Calculations on BaSiF6 (space group Fm-3m, no. 225) with PBEsol yield a shear modulus (Hill average) of 17.25 GPa, a Young's modulus (Hill average) of 46.29 GPa, an elastic constant C11 of 122.0 GPa, an elastic constant C12 of 12.22 GPa and an elastic constant C44 of 5.82 GPa.
Calculations on HgZn4Te5 (space group R3m, no. 160) with PET-OMAD-S (machine-learned potential) yield a volume of 29.3 Å³ per atom.
Calculations on the (100) surface plane of AgInGeO4 (space group I-4, no. 82) (thickness t = 10.8 Å) with LDA (remark: doubtful: it includes the strain energy of another functional's geometry) yield a surface energy of 0.89 J/m².
With r2SCAN, we obtain for Pb6Se5S (space group P-62m, no. 189) an elastic Debye temperature of 191.2 K.
Calculations on Cl substituting for N in Zr8C5N3 (space group R-3m) (1 in 6) with HSE06 (remark: doubtful: it includes the strain energy of another functional's geometry) yield a substitution energy of 3.28 eV.
Calculations on a Ta-on-Mo substitution (Ta_Mo) in MAX-phase Mo2GaC (site fraction 1/16) with HSE06 yield a density of states within about 0.4 eV of the Fermi level of 0.439 states/eV per atom.
With PBEsol, we obtain for the neutral Al vacancy (V_Al) (site 2 of 4) in InAl4P4As (space group Imm2, no. 44) (30-atom supercell, referenced to the pure elements) (remark: doubtful) a formation energy of 4.25 eV.
Calculations on the (010) surface plane of CdZnSeTe (space group Cc, no. 9) (thickness t = 17.2 Å) with optB88-vdW yield a calculated smallest direct gap of 1.279 eV.
With PBEsol+DMFT, we obtain for a Fe-on-Cr substitution (Fe_Cr) in CrAu5 (space group Cmmm, no. 65) (site fraction 1/4) a largest lasting moment of a d shell in the paramagnet of 4.473 μB and a largest instantaneous moment of a d shell of 4.537 μB.
With PBEsol, we obtain for the (001) surface plane of VGe (space group P213, no. 198) (thickness t = 4.8 Å) a density of states within about 0.2 eV of the Fermi level of 0.767 states/eV per atom.
With WC, we obtain for the (100) surface plane of BaMg2AuSi (space group I4mm, no. 107) (thickness t = 9.1 Å) a work function of 3.21 eV.
Calculations on MgHgSe2 (space group Cm) with HSE06 yield a calculated band gap of 1.48 eV.
Calculations on the neutral Cr vacancy (V_Cr) in Cr2Ir9Ni (space group P4/mmm, no. 123) (48-atom supercell, referenced to the pure elements) with PET-OMat-S (machine-learned potential) yield a formation energy of 2.71 eV.
Calculations on the (11-20) surface plane of YPd2ZnGa2 (space group P-3m1, no. 164) (thickness t = 8.5 Å) with r2SCAN yield a surface energy of 1.34 J/m².
With rVV10, we obtain for a 2D sheet of MgSc2Br6 (space group C2/m, no. 12) (1-layer-thick film) a formation energy of -1.72 eV per atom.
Calculations on Ti6C5 (space group C2/m, no. 12) with PBEsol yield a bulk modulus of 219 GPa.
Calculations on Ba3Mg4La (space group P4/mmm, no. 123) with PBEsol yield an elastic constant C33 of 29.62 GPa, an elastic constant C44 of 21.78 GPa, a Poisson's ratio (Hill average) of 0.240, a longitudinal speed of sound in a polycrystal of 3.267 km/s, a transverse speed of sound in a polycrystal of 1.911 km/s and an elastic Debye temperature of 190.2 K.
With r2SCAN, we obtain for Fe substituting for Nb (12-fold site) in Nb3B2 (space group P4/mbm) (1 in 18) a lattice constant a of 6.173 Å, a lattice constant c of 3.283 Å, a mean distance from the doped site to its 12 nearest neighbours of 2.691 Å and a change in volume per atom of -1.402 %.
Calculations on the (110) surface plane of MgTaIrZn (space group F-43m, no. 216) (thickness t = 4.4 Å) with r2SCAN yield a mean distance to the nearest neighbour of 2.593 Å, a distance between the film's outermost nuclei of 2.929 Å and a shortest distance between two atoms of 2.538 Å.
With rev-vdW-DF2, we obtain for the (110) surface plane of Pb5S3Se2 (space group I4/mmm, no. 139) (thickness t = 9.0 Å) an ionization energy of 4.54 eV.
Calculations on the (101) surface plane of Ta4RhCo (space group P4/mcc, no. 124) (thickness t = 5.8 Å) with PBEsol yield a density of states within about 0.2 eV of the Fermi level of 1.111 states/eV per atom.
Calculations on the neutral Te vacancy (V_Te) in La3Bi2Te (space group P-3m1, no. 164) (simulation box of 24 atoms) with r²SCAN+SOC yield a density of states within about 0.4 eV of the Fermi level of 0.497 states/eV per atom.
With PET-OMat-S (machine-learned potential), we obtain for the (10-10) surface plane of CoPd (space group P-3m1, no. 164) (thickness t = 6.8 Å) a surface energy of 1.63 J/m².
With PBEsol, we obtain for the (100) surface plane of Pd2InSb (space group P21/c, no. 14) (thickness t = 7.9 Å) (remark: doubtful) a density of states within about 0.2 eV of the Fermi level of 0.445 states/eV per atom.